crystal & symmetry & method & remark & energy relative to the C222 structure [meV/atom] \\
\hline
In-Sn compound InSn & Pm-3m & DFT-PBE & doubtful: it includes the strain energy of another functional's geometry & -12.25 \\